DFT results

an optimally tuned hybrid (PBE-based, with a spin-orbit correction) gives Ag2O4SiZn (Pc) a calculated direct–fundamental bandgap difference (optimally tuned hybrid functional) of 0.10 eV.
hybrid DFT (HSE06) predicts that LiCaTiTaO6 (R3) has a calculated band gap of 4.7 eV.
DFT (r2SCAN) predicts that Br9Cs3MgTi (P6_322) has a mean atomic volume of 34 Å^3/atom.
DFT (r2SCAN) predicts that ZrO2 (Pbca) has an ω_max(Γ) without LO-TO splitting of 791 cm⁻¹, a scattering efficiency S of the strongest band at Raman shifts from 120 to 400 cm⁻¹ of 58.4 10⁻⁹ per cm and steradian, a peak area of the strongest Raman mode in the 120–400 cm⁻¹ region normalized to the area of the entire spectrum of 6 % and a total Raman efficiency S_tot in the 120–400 cm⁻¹ window without LO lines of 378.5 10⁻⁹ per cm and steradian. In the lab, ZrO2 (monoclinic, P21/c) shows a highest zone-centre phonon of 757 cm⁻¹ (highest Raman-active mode, Raman spectroscopy).
DFT (r2SCAN) predicts that ordered MgGe0.5Si0.5N2 (Pmn2_1) has a rigidity modulus of 93 GPa and an elastic modulus (E) of 236 GPa.
DFT (r2SCAN) gives Ho2LiO3 (Immm) a mass density of 9.23 g/cm³ and a DOS at E_F of 0.172 per eV per atom.
DFT-PBEsol gives HfNb4Sc(0001) surface (P-3m1) an E_surf of 1.9 J m-2.
r2SCAN+rVV10 gives InSn (P4/mmm) a formation enthalpy of 0.1 eV atom⁻¹.
DFT (r2SCAN) gives the (001) surface of Mn5Sn7 (I4mm) an E_surf of 0.7 J m-2.
r2SCAN+U predicts that Mn2NiO6Zn (R3) has a mass density of 5.69 g/cm³ and an E_compound − E_competing phases of 13 meV/atom.
DFT (r2SCAN) predicts that ordered SrZr0.5Ti0.5B2O6 (R-3) has a net magnetization of 0.0 μB per atom.
G₀W₀@r2SCAN predicts that Cd2O6PbTi (R3) has an electron energy at the onset of rapid impact ionization from G0W0 of 7.2 eV, a calculated E_g (G0W0, as used in the ionization rates) of 2.46 eV, a G0W0 onset of fast hole-initiated impact ionisation of 4.0 eV and a G_0W_0 lifetime τ_e at E − E_CBM = 15 eV of 1.20 fs.